Computed values

Calculations on tetragonal Mg2HgZn2Se5 (space group I-4m2) with r2SCAN yield a density of 5.06 g/cm³, an energy above competing phases of 18 meV/atom and a cohesive energy of 2.91 eV/atom.
With PBEsol, we obtain for KTiTaO5 (space group Pnma) a density of 5.16 g/cm³ and an energy above competing phases of 26 meV/atom.
Calculations on Ca5LaGeSbN2 (space group Pmmm) with r2SCAN yield a density of 4.05 g/cm³, an energy above competing phases of 14 meV/atom, a cohesive energy of 4.21 eV/atom and a states at Fermi level of 0.00 per eV per atom.
With r2SCAN+U, we obtain for orthorhombic AgFe(SeO3)2 (space group Pna21) a density of 4.91 g/cm³ and an energy above competing phases of -21 meV/atom.
With r2SCAN+rVV10, we obtain for delta′-dititanium nitride (space group I41/amd) (without spin polarization) a density of 4.86 g/cm³, a cohesive energy of 6.37 eV/atom and a states at Fermi level of 0.41 per eV per atom. In the lab, Ti2N (P42/mnm) shows a density of 4.913 g/cm³ (X-ray density).
Calculations on orthorhombic Zr7Pt10 (space group Cmce) with MS2 yield a density of 14.23 g/cm³ and a states at Fermi level of 0.57 per eV per atom.
With r2SCAN, we obtain for trirutile-type magnesium tantalate (without spin polarization) a density of 7.81 g/cm³ and a cohesive energy of 6.99 eV/atom.
Calculations on tetragonal Ti3AlN (space group P4/mbm) with r2SCAN yield a density of 4.42 g/cm³, an energy above competing phases of 40 meV/atom, a cohesive energy of 5.53 eV/atom and a states at Fermi level of 0.67 per eV per atom.
Calculations on orthorhombic MoCo2 (space group Cmcm) with r2SCAN yield a density of 9.65 g/cm³, an energy above competing phases of 177 meV/atom, a cohesive energy of 4.85 eV/atom and a states at Fermi level of 0.55 per eV per atom.
Calculations on monoclinic Ba6IrO2 (space group C2/m) with r2SCAN yield a density of 5.21 g/cm³, an energy above competing phases of 81 meV/atom, a cohesive energy of 4.04 eV/atom and a states at Fermi level of 0.62 per eV per atom.
With r2SCAN, we obtain for monoclinic Sr2FeTaO6 (space group P21/c) a density of 6.74 g/cm³, an energy above competing phases of -30 meV/atom and a cohesive energy of 6.27 eV/atom.
With r2SCAN, we obtain for tetragonal Sc2Mg2Ag (space group I4/mmm) a density of 3.73 g/cm³, an energy above competing phases of 17 meV/atom, a cohesive energy of 2.99 eV/atom and a states at Fermi level of 0.68 per eV per atom.
Calculations on FeAs3O9 (space group Cc) with r2SCAN+U yield a density of 3.94 g/cm³ and an energy above competing phases of 23 meV/atom.
Calculations on CaV2O4 (space group Fddd) with r2SCAN+U yield a density of 4.07 g/cm³ and an energy above competing phases of 77 meV/atom.
Calculations on Mn3CoSi4 (space group R3) with r2SCAN yield a density of 6.07 g/cm³, an energy above competing phases of 44 meV/atom, a cohesive energy of 4.47 eV/atom and a states at Fermi level of 0.37 per eV per atom.
With PBEsol, we obtain for Fe2B (space group I4/mcm) a density of 7.88 g/cm³, an energy above competing phases of -53 meV/atom and a states at Fermi level of 0.84 per eV per atom. In experiments on Fe2B (I4/mcm), the density is 7.34 g/cm³ (tetragonal).
With r2SCAN, we obtain for orthorhombic Zr5Mn (space group Cmmm) a density of 6.71 g/cm³, an energy above competing phases of 116 meV/atom, a cohesive energy of 5.20 eV/atom and a states at Fermi level of 0.60 per eV per atom.
With r2SCAN, we obtain for monoclinic Na2Mg2C12O12·2H2O (space group P21/c) a density of 2.14 g/cm³, an energy above competing phases of 137 meV/atom and a cohesive energy of 5.53 eV/atom.
With r2SCAN, we obtain for monoclinic TiTa2C2 (space group C2/c) a density of 11.37 g/cm³, an energy above competing phases of 121 meV/atom, a cohesive energy of 7.90 eV/atom and a states at Fermi level of 0.55 per eV per atom.
Calculations on orthorhombic Ca3Pd2Ga9 (space group Immm) with r2SCAN+rVV10 yield a density of 6.27 g/cm³, an energy above competing phases of -5 meV/atom, a cohesive energy of 3.67 eV/atom and a states at Fermi level of 0.27 per eV per atom.
Calculations on Y5Al2O2 (space group Imma) with PBEsol yield a density of 4.42 g/cm³, an energy above competing phases of 122 meV/atom and a states at Fermi level of 0.50 per eV per atom.
Calculations on Ba12La8ZrTi7Nb8O60 (space group P3m1) with r2SCAN yield a density of 6.25 g/cm³, an energy above competing phases of 31 meV/atom and a cohesive energy of 6.68 eV/atom.
Calculations on calcite-type GaBO3 (space group R-3c) with r2SCAN yield a density of 4.96 g/cm³, an energy above competing phases of -29 meV/atom and a cohesive energy of 5.82 eV/atom.
Calculations on rhombohedral GdNi3 (space group R-3m) with r2SCAN yield a density of 9.70 g/cm³, an energy above competing phases of -4 meV/atom, a cohesive energy of 4.82 eV/atom and a states at Fermi level of 0.73 per eV per atom.
With r2SCAN+rVV10, we obtain for Nd5Bi4Te (space group I4/m) a density of 8.36 g/cm³, an energy above competing phases of 0 meV/atom and a states at Fermi level of 0.24 per eV per atom.
Calculations on Li3Ga(BO3)2 (space group P-1) with r2SCAN yield a density of 2.97 g/cm³, an energy above competing phases of 14 meV/atom and a cohesive energy of 5.52 eV/atom.
Calculations on V2Mn3Al (space group Cmmm) with r2SCAN yield a density of 5.93 g/cm³, an energy above competing phases of 3 meV/atom, a cohesive energy of 4.07 eV/atom and a states at Fermi level of 0.31 per eV per atom.
With r2SCAN, we obtain for orthorhombic Ba3SnO5 (space group Amm2) a density of 6.37 g/cm³, an energy above competing phases of 9 meV/atom and a cohesive energy of 5.23 eV/atom.
With vdW-DF3-opt2, we obtain for trigonal CaSb4Te7 (space group P-3m1) a density of 6.04 g/cm³ and an energy above competing phases of 21 meV/atom.
Calculations on CrMnB3 (space group Cmcm) with r2SCAN yield a density of 5.78 g/cm³, an energy above competing phases of -4 meV/atom, a cohesive energy of 5.46 eV/atom and a states at Fermi level of 0.34 per eV per atom.
Calculations on Ca3RhSn3 (space group C2/m) with r2SCAN yield a density of 5.13 g/cm³, an energy above competing phases of 2 meV/atom, a cohesive energy of 3.82 eV/atom and a states at Fermi level of 0.45 per eV per atom.
Calculations on tetragonal Sr7AgSn8F48 (space group I4/mmm) with r2SCAN0 yield a density of 3.30 g/cm³ and an energy above competing phases of 15 meV/atom.